{"formula": "bare Ag(111)", "case": "ordered monolayer of the thiol C11H24S (R-SH → RS* + ½ H2, R = undecyl), 4.63 molecules per nm², 1 per cell", "xc": "rev-vdW-DF2", "remark": "this kind of calculation missed its lab check; without the metal adatoms that real thiolates bind", "ML thickness (top atom of uncoated substrate to top atom of film, leaving out H) [Å]": 13.1}
{"formula": "bare Cu(100)", "case": "ordered monolayer of the phosphonic acid C12H27O3P (R-PO(OH)2 → RPO3H* + ½ H2, R = dodecyl), 4.51 molecules per nm², 2 per cell", "xc": "rev-vdW-DF2", "remark": "this kind of calculation missed its lab check", "ML thickness (top atom of uncoated substrate to top atom of film, leaving out H) [Å]": 15.2}
{"formula": "(-111) face of bare monoclinic ZrO2", "case": "ordered monolayer of the carboxylic acid C5H10O2 (R-COOH → RCOO* + H*, R = butyl, H* on a surface anion), 4.51 molecules per nm², 2 per cell", "xc": "rev-vdW-DF2", "remark": "this kind of calculation missed its lab check", "ML thickness (top atom of uncoated substrate to top atom of film, leaving out H) [Å]": 6.5}
{"formula": "(-111) face of bare monoclinic HfO2", "case": "ordered monolayer of the sulfonic acid C4H10O3S (R-SO3H → RSO3* + H*, R = butyl, H* on a surface anion), 2.29 molecules per nm², 1 per cell", "xc": "rev-vdW-DF2", "remark": "this kind of calculation missed its lab check", "ML thickness (top atom of uncoated substrate to top atom of film, leaving out H) [Å]": 4.0}
{"formula": "(001) face of bare monoclinic WO3", "case": "ordered monolayer of the alcohol C18H38O (R-OH → RO* + H*, R = octadecyl, H* on a surface anion), 1.84 molecules per nm², 1 per cell", "xc": "rev-vdW-DF2", "remark": "this kind of calculation missed its lab check; protons moved, so the layer isn't quite the equation's product", "ML thickness (top atom of uncoated substrate to top atom of film, leaving out H) [Å]": 7.9}
{"formula": "uncoated Cu2O(111) substrate", "case": "ordered monolayer of the thiol C11H22S (R-SH → RS* + H*, R = undec-10-enyl, H* on a surface anion), 3.23 molecules per nm², 1 per cell", "xc": "rev-vdW-DF2", "remark": "this kind of calculation missed its lab check; a non-stoichiometric surface may be more stable; includes a rearrangement of the surface", "ML thickness (top atom of uncoated substrate to top atom of film, leaving out H) [Å]": 9.9}
{"formula": "pristine Ru(0001)", "case": "ordered monolayer of the phosphonic acid C11H26NO3P (R-PO(OH)2 → RPO3H* + ½ H2, R = 11-aminoundecyl), 3.17 molecules per nm², 1 per cell", "xc": "rev-vdW-DF2", "remark": "this kind of calculation missed its lab check", "ML thickness (top atom of uncoated substrate to top atom of film, leaving out H) [Å]": 12.0}
{"formula": "pristine Ta(110)", "case": "ordered monolayer of the carboxylic acid C9H18O2 (R-COOH → RCOO* + ½ H2, R = octyl), 5.21 molecules per nm², 2 per cell", "xc": "rev-vdW-DF2", "remark": "this kind of calculation missed its lab check; a carboxylate has bent over, and binds through its carbon too", "ML thickness (top atom of uncoated substrate to top atom of film, leaving out H) [Å]": 11.0}